Computed values

With DD-PBE0, we obtain for the O-site F dopant in low-density a-InGaZnO4 (5.24 g/cc) (at an O site originally bonded to Ga at 1.83 Å, Zn at 1.98 Å, In at 2.05 Å) (remark: a learned potential made the glass; not checked against measurements; one site in one model) an energy of the oxygen vacancy filling reaction with half a molecule of F2 (defect charge 0 unfilled and +1 filled, Fermi level at the conduction band minimum, negative if favoured) of -3.24 eV and an energy of the oxygen vacancy filling reaction with half a molecule of F2 (defect charge +2 unfilled and +1 filled, Fermi level at the conduction band minimum, negative if favoured) of -5.44 eV.